HfMn3Fe3Ge6 (P2), -2% uniaxial strain along [100] / GGA-PBEsol / longest Ge bond length in the first coordination shell 2.739 Å / avg. transverse strain εT 0.449 %
ordered YAlGe₀.₇₅Si₀.₂₅ (Amm2), +3% biaxial strain in the (001) plane / GGA-PBEsol / longest Ge bond length in the first coordination shell 3.099 Å / strain along the (001) plane normal -1.815 %